First-principles data

As measured, Ho (P63/mmc) has an ordered moment of 10 μB (hcp, for Ho, approximate). Calculations on hcp holmium with rev-vdW-DF2 (remark: 4f moments left out) yield a Ho spin moment of 0.00 μ_B.